{"compound": "WO3N2H4", "space_group": "P3221, trigonal", "method": "HSE", "ε∞": 3.46, "index of refraction (n)": 1.86, "Δn": 0.132, "sub-gap reflectivity R": 0.091, "electronic polarizability [Å³ per formula unit]": 9.44}
{"compound": "Y3VO7", "space_group": "C2221", "method": "r²SCAN", "remark": "has imaginary modes", "ε∞": 5.22, "index of refraction (n)": 2.29, "Δn": 0.097, "sub-gap reflectivity R": 0.153, "electronic polarizability [Å³ per formula unit]": 19.5, "highest polar LO phonon frequency [cm⁻¹]": 825}
{"compound": "BaSrMgWO6", "space_group": "F-43m, cubic", "method": "HSE", "ε∞": 3.97, "index of refraction (n)": 1.99, "Δn": 0.000, "sub-gap reflectivity R": 0.110, "electronic polarizability [Å³ per formula unit]": 15.3}
{"compound": "SrLaAgTeSe2", "space_group": "Cmcm, orthorhombic", "method": "r2SCAN and r2SCAN+rVV10", "ε∞": 6.50, "ionic dielectric constant": 7.86, "index of refraction (n)": 2.55, "Δn": 0.172, "sub-gap reflectivity R": 0.191, "electronic polarizability [Å³ per formula unit]": 27.7}
{"compound": "Li8NbO6", "space_group": "P-1, triclinic", "method": "r2SCAN and HSE06", "ε∞": 3.28, "ionic dielectric constant": 9.80, "index of refraction (n)": 1.81, "Δn": 0.025, "sub-gap reflectivity R": 0.083, "electronic polarizability [Å³ per formula unit]": 13.4}
{"compound": "MgScCrS4", "space_group": "Imma", "method": "HSE", "ε∞": 5.93, "index of refraction (n)": 2.43, "Δn": 0.098, "sub-gap reflectivity R": 0.174, "electronic polarizability [Å³ per formula unit]": 21.0}
{"compound": "Ba4TeSeS2", "space_group": "P2/m, monoclinic", "method": "r2SCAN and r2SCAN+rVV10", "ε∞": 4.82, "ionic dielectric constant": 7.89, "index of refraction (n)": 2.19, "Δn": 0.010, "sub-gap reflectivity R": 0.140, "electronic polarizability [Å³ per formula unit]": 38.5}
{"compound": "Li6FeCl8", "space_group": "I4/mmm, tetragonal", "method": "HSE", "ε∞": 2.90, "index of refraction (n)": 1.70, "Δn": 0.003, "sub-gap reflectivity R": 0.067, "electronic polarizability [Å³ per formula unit]": 24.9}
{"compound": "SrCa2WO6", "space_group": "R3, rhombohedral", "method": "r²SCAN", "ε∞": 3.78, "ionic dielectric constant": 10.6, "index of refraction (n)": 1.94, "Δn": 0.030, "sub-gap reflectivity R": 0.103, "electronic polarizability [Å³ per formula unit]": 16.3}
{"compound": "SrLaMo2O8", "space_group": "I-4, tetragonal", "method": "r2SCAN+U and HSE06", "ε∞": 4.03, "ionic dielectric constant": 9.22, "index of refraction (n)": 2.01, "Δn": 0.034, "sub-gap reflectivity R": 0.112, "electronic polarizability [Å³ per formula unit]": 20.7}
{"compound": "Cu2ZnSiTe2S2", "space_group": "C2, monoclinic", "method": "r²SCAN", "ε∞": 8.79, "ionic dielectric constant": 2.28, "index of refraction (n)": 2.96, "Δn": 0.153, "sub-gap reflectivity R": 0.245, "electronic polarizability [Å³ per formula unit]": 30.2}
{"compound": "La3GaOS5", "space_group": "Pnma", "method": "HSE", "ε∞": 6.06, "index of refraction (n)": 2.46, "Δn": 0.033, "sub-gap reflectivity R": 0.178, "electronic polarizability [Å³ per formula unit]": 33.0}
{"compound": "cubic aluminium phosphide", "experimental value": "electronic permittivity = 7.54, refractive index = 3.03 (near the band-gap wavelength)", "method": "r²SCAN", "ε∞": 7.33, "ionic dielectric constant": 2.17, "index of refraction (n)": 2.71, "Δn": 0.000, "sub-gap reflectivity R": 0.212, "electronic polarizability [Å³ per formula unit]": 6.66}
{"compound": "Mn2VF6", "space_group": "P42/mnm, tetragonal", "method": "HSE", "ε∞": 2.32, "index of refraction (n)": 1.52, "Δn": 0.022, "sub-gap reflectivity R": 0.043, "electronic polarizability [Å³ per formula unit]": 8.51}
{"compound": "KLi2As", "space_group": "Pmmn, orthorhombic", "method": "r²SCAN", "ε∞": 5.41, "ionic dielectric constant": 4.98, "index of refraction (n)": 2.33, "Δn": 0.059, "sub-gap reflectivity R": 0.159, "electronic polarizability [Å³ per formula unit]": 13.2}
{"compound": "Cd3BeTe4", "space_group": "P-43m", "method": "HSE", "ε∞": 7.08, "index of refraction (n)": 2.66, "Δn": 0.000, "sub-gap reflectivity R": 0.206, "electronic polarizability [Å³ per formula unit]": 39.9}
{"compound": "MnTa2S6", "space_group": "P-1, triclinic", "method": "HSE", "ε∞": 8.70, "index of refraction (n)": 2.95, "Δn": 1.232, "sub-gap reflectivity R": 0.244, "electronic polarizability [Å³ per formula unit]": 32.7}
{"compound": "Ba5Ta2O10", "space_group": "Cmc21, orthorhombic", "method": "r²SCAN", "remark": "has imaginary modes", "ε∞": 3.94, "index of refraction (n)": 1.98, "Δn": 0.058, "sub-gap reflectivity R": 0.109, "electronic polarizability [Å³ per formula unit]": 34.5, "highest polar LO phonon frequency [cm⁻¹]": 802}
{"compound": "CsNdHgSe3", "space_group": "Cmcm, orthorhombic", "method": "r2SCAN and r2SCAN+rVV10", "ε∞": 5.70, "ionic dielectric constant": 7.27, "index of refraction (n)": 2.39, "Δn": 0.429, "sub-gap reflectivity R": 0.168, "electronic polarizability [Å³ per formula unit]": 28.1}
{"compound": "SrAgZnF6", "space_group": "C2/c", "method": "r2SCAN and HSE06", "ε∞": 2.32, "ionic dielectric constant": 7.05, "index of refraction (n)": 1.52, "Δn": 0.145, "sub-gap reflectivity R": 0.043, "electronic polarizability [Å³ per formula unit]": 10.1}
{"compound": "orthorhombic lutetium molybdate", "method": "HSE", "ε∞": 2.77, "index of refraction (n)": 1.66, "Δn": 0.022, "sub-gap reflectivity R": 0.062, "electronic polarizability [Å³ per formula unit]": 30.0}
{"compound": "SrGeVO5", "space_group": "C2/c, monoclinic", "method": "r2SCAN+U and HSE06", "remark": "has imaginary modes", "ε∞": 4.34, "index of refraction (n)": 2.08, "Δn": 0.322, "sub-gap reflectivity R": 0.123, "electronic polarizability [Å³ per formula unit]": 12.6, "highest polar LO phonon frequency [cm⁻¹]": 867}
{"compound": "BaMg2Sn2O7", "space_group": "I4/mmm, tetragonal", "method": "r²SCAN", "ε∞": 3.83, "ionic dielectric constant": 10.8, "index of refraction (n)": 1.96, "Δn": 0.032, "sub-gap reflectivity R": 0.105, "electronic polarizability [Å³ per formula unit]": 17.1}
{"compound": "Ga7Te10", "space_group": "R32, rhombohedral", "method": "r2SCAN and r2SCAN+rVV10", "ε∞": 9.02, "ionic dielectric constant": 2.77, "index of refraction (n)": 3.00, "Δn": 0.118, "sub-gap reflectivity R": 0.251, "electronic polarizability [Å³ per formula unit]": 92.9}
{"compound": "magnesium hexafluorogermanate", "space_group": "Fm-3m, cubic", "method": "HSE", "ε∞": 1.85, "index of refraction (n)": 1.36, "Δn": 0.000, "sub-gap reflectivity R": 0.023, "electronic polarizability [Å³ per formula unit]": 5.61}
{"compound": "Ge8Te7Se", "space_group": "R3m", "method": "r2SCAN and r2SCAN+rVV10", "ε∞": 34.9, "ionic dielectric constant": 45.2, "index of refraction (n)": 5.91, "Δn": 0.662, "sub-gap reflectivity R": 0.505, "electronic polarizability [Å³ per formula unit]": 93.9}
{"compound": "Sr4ZrN4", "space_group": "P-1, triclinic", "method": "r²SCAN", "ε∞": 5.65, "ionic dielectric constant": 10.6, "index of refraction (n)": 2.38, "Δn": 0.077, "sub-gap reflectivity R": 0.166, "electronic polarizability [Å³ per formula unit]": 25.8}
{"compound": "Co3Cr4(PO4)6", "space_group": "P-1", "method": "r2SCAN+U and HSE06", "ε∞": 3.35, "ionic dielectric constant": 4.26, "index of refraction (n)": 1.83, "Δn": 0.045, "sub-gap reflectivity R": 0.086, "electronic polarizability [Å³ per formula unit]": 42.0}
{"compound": "K2SmP2S7", "space_group": "C2, monoclinic", "method": "r2SCAN and r2SCAN+rVV10", "ε∞": 4.11, "ionic dielectric constant": 3.90, "index of refraction (n)": 2.03, "Δn": 0.292, "sub-gap reflectivity R": 0.115, "electronic polarizability [Å³ per formula unit]": 38.0}
{"compound": "lithium hexafluorogermanate", "space_group": "P321, trigonal", "method": "HSE", "ε∞": 2.00, "index of refraction (n)": 1.41, "Δn": 0.013, "sub-gap reflectivity R": 0.030, "electronic polarizability [Å³ per formula unit]": 5.52}
{"compound": "Cs3BP2", "space_group": "C2/c, monoclinic", "method": "HSE", "ε∞": 4.25, "index of refraction (n)": 2.06, "Δn": 0.354, "sub-gap reflectivity R": 0.120, "electronic polarizability [Å³ per formula unit]": 26.8}
{"compound": "Ag2BeSnS4", "space_group": "I-4, tetragonal", "method": "r²SCAN", "ε∞": 6.66, "ionic dielectric constant": 2.87, "index of refraction (n)": 2.58, "Δn": 0.035, "sub-gap reflectivity R": 0.195, "electronic polarizability [Å³ per formula unit]": 26.5}